Simulation summary

crystal; space group; functional; E_form [eV atom⁻¹]
Au7PtHf; Imm2; GGA-PBEsol; -0.2